When self-trapped holes (a peroxide at charge +2) in amorphous In-Zn oxide (In:Zn = 1:5) (on atoms within a few Å of an O site at the top of the valence band, originally bonded to Zn at 1.94 Å, Zn at 1.99 Å, Zn at 2.03 Å, Zn at 2.06 Å) is calculated with HSE06 (remark: a learned potential made the glass; not checked against measurements, and a related check on crystals missed; one site in one model; includes a lasting rearrangement of the glass), the trap depth E_c − E_t (2+/0) is 1.61 eV and the trap level E_t − E_v (2+/0) is 0.57 eV.
We ran PBE0-D3(BJ) on r²SCAN+rVV10 geometries on the reaction Si-C + H2 → Si-H + H-C of one molecule with one Si-C bond in hydrogenated amorphous silicon carbon nitride (SiCN:H) with 39 at.% H (model composition Si₃₆N₂₂C₂₈H₅₄) (single site chosen for a low-energy transition state: bond length 1.95 Å, Si under attack with 2 N and 2 C neighbors, departing C with 1 H and 3 Si neighbors and angles to the bond of 85°, 108° and 122°) (remark: barely checked against measurements; the glass is a bond-switching model; probably about 0.2 eV too low, to judge by coupled cluster on molecules) and found that its transition-state energy relative to the gas-phase molecule and pristine glass is 1.79 eV and its activation energy relative to the molecule's lowest-energy state next to the bond is 1.95 eV.
We ran rev-vdW-DF2//r²SCAN+rVV10 on the reaction N-H* + Hf(OtBu)4 → N-Hf(OtBu)3* + tBuOH (Hf(OtBu)4 = tetrakis(tert-butoxo)hafnium) at a full inhibitor layer of acetylacetone (enol) (bound by Hacac + NH2* → C5H7O2* + NH3; 3.4 per nm²) on NH₂/NH-terminated amorphous Si₃N₄ (4.3 NH₂/nm², 4.3 NH/nm²) (simulation cell cross-section 1.16 nm²) (remark: not checked against measurements; from a constrained structure, not a true saddle; its edge-sharing tetrahedra may be unusually reactive; one patch of a glass that a learned potential made; other bonds change too; the slab has a lower form) and found that its energy of the transition state with respect to the separated reactants is 7.45 eV and its inhibitor-induced shift in transition-state energy (inhibited minus uninhibited surface, each at its best site) is 8.09 eV.
We ran RPBE//r²SCAN+rVV10 on the reaction Ga* + 3 F* + 2 HCl(g) → GaFCl2(g) + 2 HF(g) at the added Ga atom (originally bonded to 6 F) on GaF₃(011̄2) with a single extra GaF₃ formula unit (2.01 nm^2 surface supercell) (remark: r2SCAN+rVV10 missed its lab check on which materials etch) and found that its overall ΔE per removed atom is 0.19 eV.
When the reaction F* + H* → HF(g) (recombinative desorption) at two neighbouring atoms of a step's edge (Si-F and Si-H) on H-covered 4H-SiC(0001̄) with bilayer steps, apart from the reacting sites (periodic surface cell, 2.62 nm²) is calculated with rev-vdW-DF2//r²SCAN+rVV10 (remark: not checked against measurements; a structure isn't fully relaxed; its electronic state is in doubt), the net reaction energy to the desorbed, separated products is 4.47 eV.
We ran ωB97M-V//ωB97X-D3(BJ) on the gas-phase dissociative electron attachment e⁻ + NiH → Ni + H⁻ (remark: not checked against measurements; the double hybrid and the other functionals disagree) and found that its reaction threshold energy from thermochemistry at 0 K is 2.20 eV.
We ran PBEsol on delta-Pd₂Al₃ (r2SCAN-relaxed structure) and found that its average Fermi velocity is 9.81 ×10⁵ m/s.
We ran optB88-vdW//rev-vdW-DF2 on HF(ads) on W(110) (remark: the same calculation in rev-vdW-DF2 missed its lab check) and found that its chemisorption or physisorption energy (negative if bound) is -0.31 eV.